Calculated properties

Task: estimate the r2SCAN result for AgIn(SeO$_{4}$)$_{2}$ (space group C2/m).
Answer: square root of the per-axis mean-square displacement (MSD) of Ag at 298 K 0.162 angstrom, square root of the per-axis mean-square displacement (MSD) of In at 298 K 0.100 angstrom, square root of the per-axis mean-square displacement (MSD) of Se at 298 K 0.098 angstrom and square root of the per-axis mean-square displacement (MSD) of O at 298 K 0.135 angstrom

Q: What does HSE06 + SOC give for TeSeO (space group P21/m)?
A: The intrinsic σ/τ along the most conductive axis at 900 K is 0.00024 ×10¹⁸ per Ω m s, the undoped σ/τ along the second-best conducting axis at 900 K is 7.1e-05 ×10¹⁸ per Ω m s and the undoped electrical conductivity over relaxation time along the third principal axis at 900 K is 3.4e-05 ×10¹⁸ per Ω m s.

Task: estimate the r²SCAN+U result for Sr$_{2}$CoO$_{2}$Cl$_{2}$ (space group I4/mmm).
Answer: square root of the per-axis mean-square displacement (MSD) of Sr at 298 K 0.089 angstrom, square root of the per-axis mean-square displacement (MSD) of Co at 298 K 0.081 angstrom, square root of the per-axis mean-square displacement (MSD) of O at 298 K 0.091 angstrom and square root of the per-axis mean-square displacement (MSD) of Cl at 298 K 0.107 angstrom

Task: estimate the HSE06 result for CsCdPO$_{4}$ (space group P2$_{1}$).
Answer: clamped-ion dielectric permittivity ε(∞) 2.63, refractive index n 1.62, linear birefringence 0.020, electronic zero-frequency reflectivity R(0) 0.056 and electronic dipole polarizability 10.4 Å³ per formula unit